crystal; space group; system; theory; result
ordered In0.25Al0.75P0.5Sb0.5; R3m; (11-20) slab, 4.2 Å thin film; PBEsol+D3; conduction band minimum below the vacuum level 3.57 eV
chalcopyrite CuBSe2; I-42d; gallium atom occupying a copper lattice site, 1 out of 8; hybrid DFT (HSE06); "calculated largest energy gap near the Fermi level 0.562 eV; calculated energy separation between the highest filled and lowest empty states 0.000 eV"